aqueous Si(OH)2-CH2 in the ring Si(OH)2CH2(SiH2CH2)2 (before reaction begins at the bond denoted by the dash) was studied in ωB97M-V/SMD//B3LYP-D4, where its Wiberg index of the scissile Si–C bond to the leaving group equals 0.81, its intrinsic atomic orbital partial charge on the central silicon atom equals 1.73 e, its IAO charge q(C) of the leaving atom equals -1.12 e, its HOMO energy equals -10.060 eV and its lowest unoccupied molecular orbital (LUMO) energy (state may be diffuse) equals 0.828 eV. Within B3LYP-D4/C-PCM with no outer waters, GeCl4(OH)(H2O)⁻ (aq) (singlet with an octahedral ligand arrangement) is found to have a largest harmonic wavenumber of 3796 1/cm.